r2SCAN+U run on CoIrO3 (space group #113) finished: cell volume per atom = 11 Å3/atom